DFT results

* (010) In4P2AsSb surface in Cm, No. 8, 10.7 Å thick layer: PBEsol surface energy 0.52 J/m2